Calculated properties

crystal, symmetry, functional, remark, density of states within about 0.2 eV of the Fermi level [states/eV per atom]
trigonal Ga₃AlN₂Sb₂, "P3m1, #156", PBEsol, doubtful: it relaxed to a cell whose proportions differ from the given one's by over 8%, 0.372